compound, space group, system, theory, result
W3MoGe3Si5, #8, -1.6% uniaxial strain along [001], PBE, maximum first-shell bond length around tungsten 2.721 Å; mean lateral strain ε_lat 0.243 %
W2GeSi3, #38, +2% uniaxial strain along [100], PBE, maximum first-shell bond length around tungsten 2.711 Å; mean lateral strain ε_lat -0.269 %
W3Mo4, Fmmm, -0.8% biaxial strain in the (001) plane, PBE, maximum first-shell bond length around tungsten 2.766 Å; strain perpendicular to the (001) plane 0.710 %
ZrW3Si4, #25, -, PBEsol, maximum first-shell bond length around tungsten 2.658 Å
Ta4NbWCN5, Pm, +2.25% uniaxial strain along [010], PBE, maximum first-shell bond length around tungsten 2.021 Å; mean lateral strain ε_lat -0.447 %
W2MoSi6, #21, +0.8% biaxial strain in the (001) plane, PBE, maximum first-shell bond length around tungsten 2.706 Å; strain perpendicular to the (001) plane -0.512 %
NbMoReWS8, #25, -1% biaxial strain in the (010) plane, r2SCAN+D3(BJ), maximum first-shell bond length around tungsten 2.411 Å; strain perpendicular to the (010) plane 0.183 %
WMoC2, #25, +0.8% uniaxial strain along [010], r2SCAN, maximum first-shell bond length around tungsten 2.202 Å; mean lateral strain ε_lat -0.174 %
TaWMo2Se8, Pmm2, +2.4% biaxial strain in the (010) plane, PBE+D3(BJ), maximum first-shell bond length around tungsten 2.557 Å; strain perpendicular to the (010) plane -0.870 %
MoW2S9, #65, at 3 GPa, PBEsol, maximum first-shell bond length around tungsten 2.316 Å; dilatation ΔV/V -3.743 %
Na6SiWO8, #3, -1% biaxial strain in the (100) plane, PBEsol, maximum first-shell bond length around tungsten 1.877 Å; strain perpendicular to the (100) plane 0.520 %
WTiO4, #47, -, r2SCAN, maximum first-shell bond length around tungsten 2.031 Å
NbWSi4, #11, +1.2% biaxial strain in the (001) plane, PBEsol, maximum first-shell bond length around tungsten 2.693 Å; strain perpendicular to the (001) plane -0.338 %
W4Mo3, #42, -2% uniaxial strain along [010], PBEsol, maximum first-shell bond length around tungsten 2.755 Å; mean lateral strain ε_lat 0.631 %
WHf2SiO8, #6, at 4.5 GPa, r2SCAN, maximum first-shell bond length around tungsten 2.073 Å; dilatation ΔV/V -1.690 %
NbWO4, #65, +1.5% uniaxial strain along [100], PBEsol, maximum first-shell bond length around tungsten 2.034 Å; mean lateral strain ε_lat -0.256 %
WMoS2Se2, #6, -3% biaxial strain in the (001) plane, r2SCAN+D3(BJ), maximum first-shell bond length around tungsten 2.510 Å; strain perpendicular to the (001) plane 1.709 %
VWSi4, #12, +1% uniaxial strain along [010], r2SCAN, maximum first-shell bond length around tungsten 2.614 Å; mean lateral strain ε_lat -0.271 %
WMoO6, #25, -, PBEsol, maximum first-shell bond length around tungsten 1.900 Å
ZrWO5, Pm, +1% biaxial strain in the (001) plane, r2SCAN, maximum first-shell bond length around tungsten 2.128 Å; strain perpendicular to the (001) plane -0.410 %
W3O8, Cmmm, -1.5% biaxial strain in the (001) plane, PBE, maximum first-shell bond length around tungsten 2.105 Å; strain perpendicular to the (001) plane 0.156 %
Ta2W, Fmmm, -0.75% uniaxial strain along [100], PBEsol, maximum first-shell bond length around tungsten 2.812 Å; mean lateral strain ε_lat 0.285 %
SnWO5, #8, at 10 GPa, r2SCAN, maximum first-shell bond length around tungsten 2.098 Å; dilatation ΔV/V -7.012 %
W4Se7Te, Cm, +1.6% uniaxial strain along [010], PBE+D3(BJ), maximum first-shell bond length around tungsten 2.715 Å; mean lateral strain ε_lat -0.273 %